DFT results

An O atom (bonded to 3 In at 2.07 to 2.14 Å) in InGaZnO4 in a low-density amorphous state at 4.75 g/cm³ (quenched sample no. 2, free of defects) was studied in r²SCAN with semicore states (remark: such values missed their lab check; a learned potential made the glass; the sign means little, as η is near 1), where its C_Q(¹⁷O) equals -3.72 MHz.